| crystal | space group | system | measured | functional | remark | result |
|---|---|---|---|---|---|---|
| Ti2NbTa2C5 | R3m | Hf substituting for Ta (site 2 of 2), 16.7% Hf | - | GGA-PBEsol | - | lattice constant a 3.116 Å; lattice constant c 38.01 Å; mean distance from the doped site to its 6 nearest neighbours 2.240 Å; change in volume per atom 0.685 % |
| BiSb3Se2Te4 | Cm | neutral Te vacancy (site 3 of 4), 30-atom cell | - | PBE+D3(BJ) | - | mean outward shift of the defect site's first shell of neighbours -0.140 Å; largest shift of a host atom 0.150 Å |
| rock-salt MgS | Fm-3m | (001) surface, 10.4 Å film | - | GGA-PBEsol | - | theoretical band gap 2.86 eV |
| ordered PbS₀.₅Se₀.₅ | R-3m | (11-20) slab, film 8.6 angstroms in thickness | - | GGA-PBE | - | mean distance to the nearest neighbour 2.786 Å; distance between the film's outermost nuclei 6.493 Å; shortest distance between two atoms 2.747 Å |
| Ga5AlN6 | R3 | As substituting for N (site 2 of 4), 1 in 24 | - | PBE0@PBE | - | theoretical widest gap near the Fermi level 3.566 eV; theoretical gap between filled and empty levels 3.566 eV |
| KLaTi₂O₆ | P4/mmm | Cl_O (site 3 of 3), 8.33% Cl-doped | - | GGA-PBE | doubtful: the moment doesn't fit the electron count, so bands are partly filled on this k-mesh | net spin moment of the cell 0.750 μB; largest spin moment on one atom 0.145 μB |
| Cu3Sn | P63/mmc | (0001) surface, 8.6 Å film | - | PBE+D3 | doubtful: it includes the strain energy of another functional's geometry | surface energy 1.43 J/m² |
| WZr2TiN4 | P4/mmm | - | - | GGA-PBEsol | - | density of states within about 0.4 eV of the Fermi level 0.482 states/eV per atom |
| Si2GeC | P-4m2 | - | - | GGA-PBEsol | - | density 3.891 g/cm³; mean distance to the nearest neighbour 2.066 Å; mean distance from C to its 4 nearest neighbours 1.981 Å; mean distance from Ge to its 4 nearest neighbours 2.320 Å |
| BiP | R3m | - | - | PW91 | doubtful: so small a gap may close between the k-points | theoretical band gap 0.08 eV |
| RhTaO₄ | I4₁md | - | - | revTPSS | doubtful: it includes the strain energy of another functional's geometry | formation energy -1.88 eV per atom |
| HgZnSSe | R3m | Au_Hg, 14.3% Au-doped, at a (0001) biaxial strain of +3% (ordered structure's axes) | - | GGA-PBE | - | lattice constant a 4.229 Å; lattice constant c 20.12 Å; mean distance from the doped site to its 4 nearest neighbours 2.563 Å; change in volume per atom -0.496 % |
| theta-Al₂O₃ | - | (001) slab, film 5.5 angstroms in thickness | Al2O3 (phase not stated): mean surface energy 0.905 J/m² (face) | PET-OMAD-S (machine-learned potential) | - | surface energy 1.12 J/m² |
| Y4Al2SnPbSi4 | P-1 | - | - | GGA-PBEsol | - | volume 20.9 Å³ per atom |
| Co₂HfSi₂ | I4/mmm | (100) slab, film 3.7 angstroms in thickness | - | SCAN | - | density of states within about 0.2 eV of the Fermi level 0.710 states/eV per atom |
| β-TaNO | - | (001) slab, film 10.3 angstroms in thickness | - | PBE0@PBE | - | electron affinity 4.25 eV |
| Ti₂Sn₃S₅Se₅ | P3m1 | - | - | SevenNet-l3i5+D3(BJ) (machine-learned potential) | - | formation energy -0.74 eV per atom |
| MgCO₃ | Pnma | (110) slab, film 4.7 angstroms in thickness | - | DFT-LDA | doubtful: it includes the strain energy of another functional's geometry | surface energy 0.93 J/m² |
| Th₂Cu | I4/mcm | - | band gap 0 eV (a metal, no gap) | r2SCAN+SOC | - | theoretical band gap 0.00 eV |
| Ga₃AsSb₂ | P3m1 | (11-20) slab, film 6.3 angstroms in thickness | - | GGA-PBEsol | doubtful: the gap is so narrow that the bands may be crossed or inverted | theoretical smallest direct gap 0.380 eV |
| BiSbSe₂Te | R3m | isolated sheet, 3-layer-thick film | - | PBE+D3(BJ) | - | mean distance to the nearest neighbour 2.903 Å; height between the outermost atoms 26.49 Å; mean spacing of the layers 9.631 Å |
| D0a NbNi₃ | - | (100) slab, film 8.5 angstroms in thickness | - | GGA-PBE | - | mean distance to the nearest neighbour 2.515 Å; distance between the film's outermost nuclei 6.352 Å; shortest distance between two atoms 2.453 Å |
| Hg3SeTe2 | P3m1 | (11-20) surface, 9.1 Å film | - | DFT-LDA | - | theoretical smallest direct gap 0.563 eV |
| B1 ZrN | - | - | a = 4.577 Å (fcc), density 7.09 g/cm³ (cubic, 298 K) | r²SCAN | - | lattice constant a 4.588 Å; density 7.239 g/cm³; mean distance to the nearest neighbour 2.294 Å; mean distance from Zr to its 6 nearest neighbours 2.294 Å |
| AlVC₂ | P6₃mc | - | - | GGA-PBEsol | - | lowest optical phonon at the zone centre (negative if imaginary) 116.7 cm⁻¹ |
| VNbO₄ | Pmn2₁ | - | - | AM05+U | - | density of states within about 0.4 eV of the Fermi level 0.321 states/eV per atom; spin polarisation near the Fermi level 59.40 %; largest spin moment on one atom 1.700 μB |
| ordered Sc₀.₆Al₀.₄N | R-3m | Vac_Sc⁰ (site 2 of 2), 40-site supercell | - | AM05 | - | net spin moment of the cell 1.09 μB; largest spin moment on one atom 0.199 μB |
| orthorhombic ZnSiN2 | Pna21 | (010) surface, 6.2 Å film | - | GGA-PBEsol | - | electron affinity 3.71 eV |
| In5P2As3 | Cm | neutral As vacancy (site 1 of 3), 30-atom cell, from the pure elements | - | GGA-PBEsol | doubtful | formation energy 2.18 eV |
| Nb2SSe3 | P3m1 | N substituting for S, 1 in 4 | - | PBE+D3(BJ) | - | lattice constant a 3.380 Å; lattice constant c 12.37 Å; mean distance from the doped site to its 3 nearest neighbours 2.022 Å; change in volume per atom -1.181 % |
| MnSe | R-3m | neutral Mn vacancy, 28-atom cell, Mn-rich | - | revPBE | doubtful: it includes the strain energy of another functional's geometry | formation energy 0.66 eV |
| In3GaTeSe3 | P3m1 | neutral Se vacancy (site 3 of 3), 32-atom cell | - | HSE06@PBE | - | theoretical widest gap near the Fermi level 0.570 eV; theoretical gap between filled and empty levels 0.570 eV |